Calculated properties

We ran DFT (r2SCAN) on LuAsO4 (I41/amd) and found that its mean Bader charge (Lu) is 2.31 e, its mean Bader charge (As) is 2.85 e and its mean Bader charge (O) is -1.29 e.
We ran DFT (r2SCAN) on Ca$_{2}$IrPt$_{3}$Sn$_{4}$ (P$\bar{4}$m2) and found that its mean Bader charge (Ca) is 1.46 e, its mean Bader charge (Ir) is -0.95 e, its mean Bader charge (Pt) is -1.35 e and its mean Bader charge (Sn) is 0.52 e.
When Sr$_{3}$YMg$_{4}$ (P4/mmm) is calculated with DFT (r2SCAN), the mean Bader charge (Sr) is 1.13 e, the mean Bader charge (Y) is 0.90 e and the mean Bader charge (Mg) is -1.07 e.
We ran DFT (r2SCAN) on Cd3Sc2Ge3O12 (Ia-3d) and found that its mean Bader charge (Cd) is 1.39 e, its mean Bader charge (Sc) is 2.16 e, its mean Bader charge (Ge) is 2.44 e and its mean Bader charge (O) is -1.32 e.
We ran r²SCAN+U on Ca$_{2}$NiTa$_{2}$O$_{8}$ (C2/c) and found that its mean Bader charge (Ca) is 1.58 e, its mean Bader charge (Ni) is 1.40 e, its mean Bader charge (Ta) is 2.95 e and its mean Bader charge (O) is -1.31 e.
We ran DFT (r2SCAN) on Ca4ZnO5 (I4) and found that its mean Bader charge (Ca) is 1.53 e, its mean Bader charge (Zn) is 1.23 e and its mean Bader charge (O) is -1.47 e.
When Y$_{12}$InGa$_{7}$ (I4/mcm) is calculated with DFT (r2SCAN), the mean Bader charge (Y) is 1.46 e, the mean Bader charge (In) is -2.25 e and the mean Bader charge (Ga) is -2.19 e.
We ran DFT (r2SCAN) on RaCa(BO3)F (Cm) and found that its mean Bader charge (Ra) is 1.69 e, its mean Bader charge (Ca) is 1.61 e, its mean Bader charge (B) is 2.39 e, its mean Bader charge (O) is -1.61 e and its mean Bader charge (F) is -0.86 e.
We ran DFT (r2SCAN) on Sc$_{3}$AsP (Pmmn) and found that its mean Bader charge (Sc) is 1.41 e, its mean Bader charge (As) is -2.03 e and its mean Bader charge (P) is -2.19 e.
We ran DFT (r2SCAN) on Au3In4 (C2/m) and found that its mean Bader charge (Au) is -0.87 e and its mean Bader charge (In) is 0.65 e.
We ran DFT (r2SCAN) on Hf3Zn3Al (Imm2) and found that its mean Bader charge (Hf) is 1.06 e, its mean Bader charge (Zn) is -1.14 e and its mean Bader charge (Al) is 0.26 e.
We ran DFT (r2SCAN) on Cd$_{2}$AlTaO$_{6}$ (P2$_{1}$/c) and found that its mean Bader charge (Cd) is 1.35 e, its mean Bader charge (Al) is 2.60 e, its mean Bader charge (Ta) is 3.02 e and its mean Bader charge (O) is -1.39 e.
When Sc$_{2}$Rh$_{3}$Al$_{9}$ (C2/c) is calculated with DFT (r2SCAN), the mean Bader charge (Sc) is 1.48 e, the mean Bader charge (Rh) is -4.57 e and the mean Bader charge (Al) is 1.19 e.
We ran r²SCAN+U on Cu$_{2}$MnF$_{8}$ (Fmm2) and found that its mean Bader charge (Cu) is 1.51 e, its mean Bader charge (Mn) is 2.28 e and its mean Bader charge (F) is -0.66 e.
We ran DFT (r2SCAN) on La$_{2}$WO$_{6}$ (Pbca) and found that its mean Bader charge (La) is 2.19 e, its mean Bader charge (W) is 3.09 e and its mean Bader charge (O) is -1.25 e.
When CaPd$_{6}$Ga$_{4}$ (P$\bar{6}$m2) is calculated with DFT (r2SCAN), the mean Bader charge (Ca) is 1.45 e, the mean Bader charge (Pd) is -0.52 e and the mean Bader charge (Ga) is 0.42 e.